{"compound": "Mg2PdZn", "space_group": "P4/mmm", "system": "(110) surface plane, film 6.8 angstroms in thickness", "method": "revPBE", "electron work function [eV]": 3.50}
{"compound": "hexagonal rhenium diboride", "space_group": "P6_3/mmc", "system": "neutral Re vacancy, supercell of 24 atoms", "method": "DFT (PBEsol)", "average outward displacement of the defect's nearest neighbors [Å]": -0.022, "maximum host-atom displacement [Å]": 0.032}
{"compound": "HfO2", "system": "(100) film, about 10 Å thick", "method": "DFT (PBEsol)", "a-axis length [Å]": 4.998, "unit-cell edge length b [Å]": 5.021, "average nearest-neighbour interatomic distance [Å]": 1.994, "geometric thickness (center to center of the outermost atoms) [Å]": 10.11}
{"compound": "GeSiW", "system": "(110) thin film, around 9 angstroms thick, outermost germanium swapped out for platinum", "method": "DFT (PBE)", "electron work function [eV]": 4.94}
{"compound": "Hf4Se10Zr", "space_group": "C2/m", "method": "PBE+D3(BJ)", "formation energy [eV/atom]": -1.34}
{"compound": "GeTiO4", "space_group": "P-421m", "method": "r2SCAN meta-GGA", "formation energy [eV/atom]": -2.57}
{"compound": "2H graphite (carbon)", "system": "2D form, thickness of 5 layers", "method": "rev-vdW-DF2", "cleavage energy E_cl [J/m^2]": 0.46}
{"compound": "β-bismuth(I) iodide", "system": "substitutional Pb on the Bi site (5-fold site), 1 in every 12 substituted", "method": "PBE+D3", "remark": "doubtful", "total magnetization of the cell [μ_B]": 0.499, "maximum local spin moment [μ_B]": 0.271}
{"compound": "ScCu2N2Cl", "space_group": "P-6m2", "system": "(11-20) surface, 7.9 Å film", "method": "AM05", "remark": "doubtful: it includes the strain energy of another functional's geometry", "surface energy σ [J/m^2]": 0.65}
{"compound": "Ga2PSb", "space_group": "P3m1", "system": "(11-20) surface plane, film 8.1 angstroms in thickness", "method": "DFT (PBEsol)", "E_vac − E_CBM [eV]": 3.95}
{"compound": "HfS4Sn", "space_group": "Imma", "system": "neutral antisite Hf on the Sn sublattice, supercell of 24 atoms", "method": "r2SCAN meta-GGA", "average outward displacement of the defect's nearest neighbors [Å]": -0.028, "maximum host-atom displacement [Å]": 0.068}
{"compound": "AlInO3", "space_group": "R3m", "system": "(11-20) surface plane, film 4.9 angstroms in thickness", "method": "WC", "calculated minimum vertical band gap [eV]": 1.258}
{"compound": "Ga3In3Se4Te2", "system": "2D form", "method": "DFT (PBEsol)", "ionization potential [eV]": 5.52}
{"compound": "NiCu2Zn", "space_group": "P4/mmm", "system": "neutral Zn-on-Ni antisite, 32-atom cell, from the pure elements", "method": "DFT (PBE)", "E_form [eV]": 0.38}
{"compound": "wurtzite aluminium phosphide", "system": "(10-10) surface plane, film 16.7 angstroms in thickness", "method": "HSE06@PBE", "calculated energy gap [eV]": 2.56, "observed": "bulk AlP (zincblende, F-43m): band gap 2.42 eV (300 K, indirect)"}
{"compound": "beta-Li2SO4", "space_group": "P21/c", "method": "DFT (PBEsol)", "effective mass of electrons [m_0]": 0.64}